Task: estimate the DFT (PBEsol) result for the La-Pd-Al compound LaPd2Al (space group R-3m).
Answer: lowest zone-centre optic mode frequency (negative when imaginary) 92.79 cm⁻¹

Q: What does DFT (r2SCAN) give for Rb5AuI4 (rubidium gold iodide) (space group I4/mmm) (cell parameters taken from Cs5AuI4)?
A: The lowest zone-centre optic mode frequency (negative when imaginary) is 15.40 cm⁻¹, the average high-frequency dielectric constant is 2.571, the zero-frequency electronic refractive index (directional average) is 1.603 and the birefringence (ne − no) is -0.004.